Calculated properties

At the mBEEF level, a neutral Si vacancy (site 3 of 9) in Sn2GeSi9 [P3m1] (48-atom cell) shows a N(E) within ~0.4 eV of E$_{F}$ of 0.162 states/eV per atom.
According to r2SCAN+rVV10, Al incorporated on the Fe sublattice in Fe$_{2}$Si$_{3}$ [No. 164] (1 in 18) has a N(E) within ~0.4 eV of E$_{F}$ of 0.499 states/eV per atom.
At the r2SCAN level, Co$_{7}$Ga [No. 225] shows a N(E) within ~0.4 eV of E$_{F}$ of 0.781 states/eV per atom, a spin polarization P close to the Fermi level of -64.59 % and a largest atomic spin magnetic moment of 1.918 Bohr magnetons.
According to HISS, In substituting for Ge in YTaGe [P4/nmm] (1 in 8) has a N(E) within ~0.4 eV of E$_{F}$ of 0.564 states/eV per atom.